First-principles data

We ran WC on Fe3InC (space group Pm-3m) and found that its DOS near E_F (about ±0.4 eV) is 1.002 states/eV per atom, its spin polarization near E_F is -39.20 % and its largest on-site spin moment is 1.119 Bohr magnetons.

We ran r2SCAN+SOC on Zr substituting for La (8-fold site) in La5Sb3 (space group P63/mcm) (1 in 20) and found that its DOS near E_F (about ±0.4 eV) is 0.904 states/eV per atom.

We ran GGA-PBEsol on monoclinic ZrScAg3Hg3 (space group Pm, monoclinic) and found that its DOS near E_F (about ±0.4 eV) is 0.611 states/eV per atom and its mixing enthalpy with respect to P-6m2 ZrScHg6 and P-6m2 ZrScAg6 is -32.92 meV/atom.

We ran GGA-PBEsol on the point defect Co(Ti) in Ti2CS MAX phase (1 out of 16) and found that its DOS near E_F (about ±0.4 eV) is 0.369 states/eV per atom, its spin polarization near E_F is -6.13 %, its cell spin magnetic moment is 1.356 Bohr magnetons and its largest on-site spin moment is 0.977 Bohr magnetons.

When B substituting for C (site 1 of 2) in Si5C4Ge (space group Imm2) (25% B) is calculated with r²SCAN, the DOS near E_F (about ±0.4 eV) is 0.077 states/eV per atom.

When tetragonal VWTa2Ge2Si6 (space group I4mm, tetragonal) is calculated with GGA-PBE, the DOS near E_F (about ±0.4 eV) is 0.290 states/eV per atom.

When monoclinic ordered ScNbAl1.5Ga0.5Sb2 (space group Cm, monoclinic) is calculated with GGA-PBEsol, the DOS near E_F (about ±0.4 eV) is 0.437 states/eV per atom and the mixing enthalpy with respect to Amm2 ScNbGa2Sb2 and Amm2 ScNbAl2Sb2 is 16.01 meV/atom.

When YCu (space group Pm-3m) is calculated with DFT-LDA, the DOS near E_F (about ±0.4 eV) is 0.722 states/eV per atom.

When orthorhombic ordered Sn0.125Ge0.875 (space group Pmm2, orthorhombic) is calculated with GGA-PBE, the DOS near E_F (about ±0.4 eV) is 0.058 states/eV per atom.

When a neutral Al vacancy (site 2 of 2) in Al3Sn (space group I4/mmm) (32-atom cell) is calculated with r²SCAN (remark: doubtful), the DOS near E_F (about ±0.4 eV) is 0.456 states/eV per atom.

We ran GGA-PBEsol on tetragonal ordered Si0.5Sn0.5 (space group I-4m2, tetragonal) and found that its DOS near E_F (about ±0.4 eV) is 0.149 states/eV per atom.

We ran r2SCAN+rVV10+SOC on the point defect V(Th)[0] in cubic YTh3 (space group Pm-3m, cubic) (32-atom simulation cell) and found that its DOS near E_F (about ±0.4 eV) is 1.436 states/eV per atom.

We ran TPSS on the point defect W(Zr) in rhombohedral HfZrCN (space group R3m, rhombohedral) (1 out of 7) and found that its DOS near E_F (about ±0.4 eV) is 0.235 states/eV per atom.

When hexagonal ZrN (space group P6_3/mmc, hexagonal) (+0.8% biaxial strain in the (0001) plane) is calculated with LAK, the DOS near E_F (about ±0.4 eV) is 0.243 states/eV per atom.

We ran GGA-PBEsol on CoNiSi2 (space group Pmmm) (under -3.6% of biaxial strain in the (100) plane) and found that its DOS near E_F (about ±0.4 eV) is 0.523 states/eV per atom.

We ran r²SCAN on the point defect Ag(Pt) in tetragonal FePtNi6 (space group P4/mmm, tetragonal) (1 out of 4) and found that its DOS near E_F (about ±0.4 eV) is 0.880 states/eV per atom, its spin polarization near E_F is -64.73 %, its cell spin magnetic moment is 31.01 Bohr magnetons and its largest on-site spin moment is 3.178 Bohr magnetons.